Formula  Symmetry  System  Functional  Remark  ³¹P isotropic hyperfine interaction a_iso [MHz]  Anisotropic part of the ³¹P hyperfine tensor, (A∥ − a_iso)/2 [MHz]
zinc-blende InP  F-43m  In on P's site, charge +2, spin 1, about C3v symmetry, nucleus: P with 4 In at 2.54 to 2.55 Å, 8.39 Å from the atom with the most spin, mean of 6 alike  PBEsol on HSE06 geometries  the ground state is unsure; the isotropic part lacks core polarization; in a test radical the isotropic part was over 25% off the all-electron value  11.6  2.71
zinc-blende GaP  F-43m  Si on Ga's site next to a vacancy of P, charge +1, spin 1/2, about Cs symmetry, nucleus: P with 4 Ga at 2.35 to 2.38 Å, 5.89 Å from the atom with the most spin, mean of 2 alike  DD-PBE0 on HSE06 geometries  this charge is never the stable one; the isotropic part lacks core polarization  76.9  14.2